Computed values

1. Be-doped cubic BN (F-43m) with 3.12% of the B sites substituted (2.7×10²¹ cm⁻³), periodic array of neutral dopants, at the undoped r2SCAN lattice, site symmetry -43m: DFT (r2SCAN) (remark: not checked against measurements) average Be nearest-neighbor distance 1.648 angstrom, Be offset from the regular lattice position 0.00 angstrom, mean undoped-host bond length at the substitution site 1.563 angstrom